Task: estimate the HSE06-D3(BJ)//r²SCAN+rVV10 result for the reaction AsH3(g) → AsH2* + H* (dissociative adsorption) at the two atoms of one dimer (bare Si and bare Si) on clean Si(001)-2×1, strained by −1.5% in its plane (2.29 nm² cell) (remark: r2SCAN+rVV10 missed its lab check on barriers).
Answer: ΔE‡ (from the adsorbed state) 0.69 eV, transition-state energy relative to the separated reactants -0.53 eV and backward reaction barrier 2.05 eV

Task: estimate the B3LYP-D4/C-PCM result for the first transition state in the aqueous cleavage of the Si-Si bond of SiH(NH2)2-SiH3 (a cluster model of silicon-rich nitride) by HF2⁻ (3 further explicit waters, etchant at 1 mol/L, associative path; at this point: Si-F forms).
Answer: silicon–silicon separation along the bond to the leaving group 2.333 Å, magnitude of the unstable-mode frequency 61 cm^-1, Si···F distance for the bond being formed 2.496 Å and entering group–reaction centre–leaving group angle 71 degrees

Task: estimate the HSE06-D3(BJ)//r²SCAN+rVV10 result for the reaction O-Ru(EtCp)* + H2O + H2O → O-Ru(OH)* + EtCpH + H2O (co-reactant's ligand exchange; following O-H* + Ru(EtCp)(dmpd) → O-Ru(EtCp)* + Hdmpd; the grafted Ru is bonded to one O and one OH of the surface; dmpd = 2,4-dimethylpentadienyl) on hydroxylated α-cristobalite SiO2(101) with 4.9 single silanols per nm² (lateral cell area of 1.63 nm²) (remark: not checked against measurements; other bonds change too).
Answer: overall reaction energy, from separated reactants to separated products 2.30 eV

Task: estimate the HSE06 result for the Mo_S + V_S pair on opposite faces of a free-standing 2H-MoS2 monolayer (remark: the spin is unsure; may be a broken-symmetry spin state; such sites, shapes and spins missed their lab check).
Answer: net spin polarization N_↑ − N_↓ in the -1 charge state 1 μ_B